First-principles data

Within r²SCAN+rVV10 on rev-vdW-DF2 geometries, an ordered monolayer of the phosphonic acid C2H7O3P (R-PO(OH)2 → RPO3H* + H*, R = ethyl, H* on a surface anion) on clean (001) surface of monoclinic WO<sub>3</sub> (remark: this kind of calculation missed its lab check; at one density or more, protons moved, so the layer isn't quite the equation's product) is found to have a packing density with the lowest energy per molecule (out of 1.84 and 3.69) of 1.84 molecules/nm². Within r²SCAN+rVV10 on rev-vdW-DF2 geometries, an ordered monolayer of the amine C6H7N (R-NH2 → RNH2*, R = phenyl) on Ru(0001) (clean surface) (remark: this kind of calculation missed its lab check; at one density or more, not every molecule is bonded to the surface) is found to have a packing density with the lowest energy per molecule (out of 3.17, 3.97 and 4.54) of 3.17 molecules/nm².